- ordered RbSe₀.₇₅S₀.₂₅ (P3m1): PBE0 atomic volume 38.2 A^3/atom
- cubic perovskite SrFeO3 (Pm-3m), +4.5% uniaxial strain along [001]: MACE-MPA-0 (machine-learned potential) atomic volume 12.3 A^3/atom
- ordered In₀.₂Al₀.₈Sb (I-4m2), (001) in-plane biaxial strain of -1.6%: PET-OMAD-S (machine-learned potential) atomic volume 29.7 A^3/atom
- Al₂Pt₂Ir (P-3m1): PET-OMAD-S (machine-learned potential) atomic volume 15.0 A^3/atom
- Co₃FeCa₂Si₄ (C222): PBEsol atomic volume 14.6 A^3/atom
- Be₂HgCd₂S₅ (R3m): TM atomic volume 20.4 A^3/atom
- La2AgAuIn2Ga4 (C2), +1.6% biaxial strain in the (001) plane: HSE06 atomic volume 22.7 A^3/atom
- TiHf₂CN₂ (I4/mmm): r2SCAN atomic volume 11.2 A^3/atom